bare rutile TiO2(110), surface Ti atom (bonded to 5 O, and to Cl of the adsorbate; 1.0 Å below the adsorbate-free surface's top heavy atom) beside reacted SiMe3Cl (split into C3H9Si (on O) and Cl (on Ti)), coverage 0.87 per nm²
functional: r2SCAN+rVV10
remark: other products may be lower
shortest bond length Ti-O: 1.94 Å
longest bond length Ti-O: 2.24 Å
bond length Ti-Cl (to the adsorbate): 2.24 Å